First-principles data

When the vacancy-H pair (v$_\text{Si}$–H$_\text{i}$) in 3C-silicon carbide (3C polytype, charge 0, spin 3/2, about C3v symmetry, nucleus: C with 1 H at 1.10 Å and 3 Si at 1.87 Å, 3.34 Å from the atom with the most spin) is calculated with HSE06 (remark: a state with opposed spins is lower; not HSE06's ground state), the isotropic ¹³C hyperfine coupling a is 5.93 MHz, the axial ¹³C hyperfine coupling b (A∥ = a + 2b) is 1.77 MHz, the net spin on the atom (in its Voronoi cell) is 0.040 electrons, the net s spin on the atom (in its PAW sphere) is 0.004 electrons and the net p spin on the atom (in its PAW sphere) is 0.032 electrons.